Task: estimate the PBEsol result for the (010) orthorhombic TlGeI3 surface (space group Pnma) (4.3 Å slab).
Answer: E_surf 0.1 J/m^2

Q: What does HSE06 give for the (100) orthorhombic Ti2VO6 surface (space group Pnnm) (9.3 Å slab)?
A: The E_surf is 1.0 J/m^2.

Q: What does HSE06 give for the (001) orthorhombic LuGaO3 surface (10.3 Å slab)?
A: The E_surf is 1.5 J/m^2.

Q: What does HSE06 give for the (100) surface of Sn2SbSe4 (space group Fdd2) (10.4 Å film) (remark: doubtful: it includes the strain energy of another functional's geometry)?
A: The E_surf is 0.2 J/m^2.

Q: What does PBEsol give for the (110) tetragonal CaLaS2 surface (space group P4/mmm) (14.3 Å slab)?
A: The E_surf is 0.6 J/m^2.

Task: estimate the HSE06 result for the (11-20) surface of SrIrZnSn (space group R3m) (8.8 Å film) (remark: doubtful: it includes the strain energy of another functional's geometry).
Answer: E_surf 0.9 J/m^2

Task: estimate the PBEsol result for the (11-20) hexagonal AuGa surface (space group P63/mmc) (9.6 Å slab).
Answer: E_surf 1.0 J/m^2

Q: What does HISS give for the (101) tetragonal ZrCd surface (space group P4/nmm) (8.7 Å slab) (remark: doubtful: it includes the strain energy of another functional's geometry)?
A: The E_surf is 1.5 J/m^2.